First-principles data

AgAuZnGeTe4 (P2), 2 + 2 superlattice; PET-OMat-S (machine-learned potential); average volume per atom 31.2 A^3/atom
SnGeSi2C2 (I-4m2), 1 + 1 superlattice; DFT-PBEsol; average volume per atom 15.8 A^3/atom
Ag2 Cu2 Ga1 In1 Sc2 (No. 115), 2 + 2 superlattice; DFT-r2SCAN; average volume per atom 16.9 A^3/atom
CrMoP2 (chromium molybdenum phosphide) (No. 187), 2 + 2 superlattice; MACE-MPA-0 (machine-learned potential); average volume per atom 13.5 A^3/atom
Rh2BiSbS2 (P21), 2 + 2 superlattice; DFT-r2SCAN; average volume per atom 19.2 A^3/atom
Ca6 Ge1 O2 Si1 (No. 123), 2 + 2 superlattice; HSE03; average volume per atom 21.0 A^3/atom
Fe-Co-Al-Ga compound Fe2CoAl2Ga2 (No. 35), 2 + 2 superlattice; DFT-r2SCAN; average volume per atom 12.8 A^3/atom
Zr-Nb-Ga compound ZrNbGa (No. 129); SCAN; average volume per atom 18.8 A^3/atom
Ag1 Cd1 Na1 S1 Se1 (No. 156), 3 + 3 superlattice; DFT-PBEsol; average volume per atom 22.3 A^3/atom
Fe2InS2 (I4/mmm); SevenNet-0 (machine-learned potential); average volume per atom 17.5 A^3/atom
Cr-W-Ni compound CrWNi6 (No. 123), 1 + 1 superlattice; DFT-PBEsol; average volume per atom 11.1 A^3/atom
Zr-Cu-Zn-Ga compound Zr4CuZnGa2 (No. 166); DFT-r2SCAN; average volume per atom 18.3 A^3/atom
MoSi (molybdenum silicide) (No. 62); DFT-r2SCAN; average volume per atom 15.0 A^3/atom
KNaNb2O6 (potassium sodium niobium oxide) (No. 123), 1 + 1 superlattice; DFT-PBEsol; average volume per atom 12.5 A^3/atom
La-Fe-Sn compound LaFe2Sn2 (No. 139); DFT-PBEsol; average volume per atom 21.0 A^3/atom
CsKCeI5Br (Cm), 1 + 1 superlattice; DFT-PBEsol; average volume per atom 43.1 A^3/atom